DFT results

We ran DFT (LDA) on the (110) surface of zinc-blende BP [F-43m] (12.8 Å film) and found that its electron affinity χ is 5.34 eV.
We ran HSE06@PBE on the (10$\bar{1}$0) facet of α-lithium nitride (d$_{slab}$ = 18.8 Å) (remark: doubtful: the cell may not be fully relaxed) and found that its electron affinity χ is 1.72 eV.
When the (100) surface of ZrO2 [P42/nmc] (7.1 Å film) is calculated with DFT-PBEsol, the electron affinity χ is 2.42 eV. Experiment gives ZrO2 (phase not stated) an electron affinity of 2.07 eV.
We ran DFT-PBEsol on the (100) surface of theta-Al2O3 [C2/m] (17.2 Å film) and found that its electron affinity χ is 2.53 eV. When Al2O3 (phase not stated) is measured, the electron affinity is 1.92 eV.
We ran PBE+D3 on the (11$\bar{2}$0) facet of rhombohedral lanthanum aluminate (d$_{slab}$ = 8.0 Å) and found that its electron affinity χ is 2.27 eV.
When the (101) facet of cooperite (platinum(II) sulfide) (d$_{slab}$ = 12.1 Å) is calculated with DFT-PBEsol, the electron affinity χ is 4.94 eV.
When a sheet of hexagonal Al$_{2}$SeS [P6$_{3}$mc] (2L) is calculated with PBEsol+D3(BJ) (remark: doubtful), the electron affinity χ is 4.30 eV.
When the (10$\bar{1}$0) facet of wurtzite magnesium telluride [P6$_{3}$mc] (d$_{slab}$ = 12.0 Å) is calculated with DFT (LDA), the electron affinity χ is 3.92 eV.
When the (100) facet of orthorhombic In$_{2}$TeS [Pmn2$_{1}$] (d$_{slab}$ = 4.2 Å) is calculated with r2SCAN+rVV10, the electron affinity χ is 4.29 eV.
When the (100) facet of YAP (yttrium orthoaluminate) (d$_{slab}$ = 10.7 Å) is calculated with revPBE, the electron affinity χ is 2.49 eV.
When a sheet of monoclinic Hf$_{2}$S$_{3}$Se [Cm] (3L) is calculated with r2SCAN+D3(BJ)+SOC, the electron affinity χ is 5.12 eV.
When the (111) facet of fluorite-type strontium fluoride (d$_{slab}$ = 10.0 Å) is calculated with HSE06@PBE, the electron affinity χ is 1.07 eV.
When a sheet of orthorhombic PbSnS$_{2}$ [Amm2] (2L) is calculated with r2SCAN+rVV10 (remark: doubtful), the electron affinity χ is 2.49 eV.
When the (11-20) surface of CdHgSSe [P3m1] (6.3 Å film) is calculated with DFT (LDA), the electron affinity χ is 4.52 eV.
When the (010) surface of In2Ga2AlAs5 [Cm] (6.1 Å film) is calculated with SCAN, the electron affinity χ is 4.79 eV.
We ran DFT-PBEsol on the (010) facet of orthorhombic CsBaI$_{3}$ [Pnma] (d$_{slab}$ = 10.5 Å) and found that its electron affinity χ is 2.18 eV.
When the (0001) facet of alpha-gallium oxide (d$_{slab}$ = 6.7 Å) is calculated with PBE0@PBE, the electron affinity χ is 3.25 eV. Measurements on Ga2O3 (C2/m) find an electron affinity of 4 eV.
We ran PBE+D3(BJ) on a sheet of rhombohedral In$_{2}$SeS [R3m] (2L) (remark: doubtful) and found that its electron affinity χ is 4.86 eV.
We ran r2SCAN+rVV10 on a sheet of SnPtS4 [C2/m] (1 layer) and found that its electron affinity χ is 4.96 eV.
When the (10$\bar{1}$0) facet of trigonal Mg$_{2}$CdO$_{3}$ [P$\bar{3}$m1] (d$_{slab}$ = 5.4 Å) is calculated with DFT-PBE, the electron affinity χ is 2.70 eV.
We ran DFT-PBE on the (101) facet of tetragonal hafnium oxide [P4$_{2}$/nmc] (d$_{slab}$ = 11.7 Å) and found that its electron affinity χ is 2.54 eV. As measured, HfO2 (phase not stated) has an electron affinity of 2.7 eV.
When the (101) surface of Bi2O2Se [I4/mmm] (3.7 Å film) is calculated with DFT-PBEsol, the electron affinity χ is 3.46 eV.
We ran DFT-PBEsol on the (11-20) surface of Cu2InGaO4 [P-3m1] (7.8 Å film) and found that its electron affinity χ is 4.35 eV.
When a sheet of MoSTe is calculated with DFT-PBEsol (remark: doubtful), the electron affinity χ is 4.75 eV.